Simulation summary

According to PBE0-D3(BJ)//ωB97X-D3(BJ), the gas-phase dissociation InCl2(hfac) → InCl(hfac) + Cl (hfac: hexafluoroacetylacetonato) (remark: not checked against measurements) has an energy required to break the bond at T = 0 K of 3.79 eV.

At the CCSD(T)//ωB97X-D3(BJ) level, the dissociation of gaseous WF5(SH) into WF5 and SH (remark: not checked against measurements; some of this molecule's thresholds have a large triples correction) shows an energy required to break the bond at T = 0 K of 2.33 eV.

At the r2SCAN-D4//ωB97X-D3(BJ) level, the gas-phase dissociation VCl3(OtBu) → VCl2(OtBu) + Cl (remark: not checked against measurements) shows an energy required to break the bond at T = 0 K of 3.54 eV.

According to PBE0-D3(BJ)//ωB97X-D3(BJ), the gas-phase dissociation MoCl5(OSiMe3) → MoCl4(OSiMe3) + Cl (remark: not checked against measurements) has an energy required to break the bond at T = 0 K of 1.33 eV.

According to CCSD(T)//ωB97X-D3(BJ), the gas-phase dissociation GaMe2(NMe3) → GaMe(NMe3) + CH3 (remark: not checked against measurements) has an energy required to break the bond at T = 0 K of 1.71 eV.